- monoclinic As2Se3 (space group P21/c, No. 14), O_Se, site 4e (2 × As, mean bond length 2.41 Å): HSE d_min(O–As), q = 0 1.80 Å, Δr(O) from the lattice site, q = 0 0.65 Å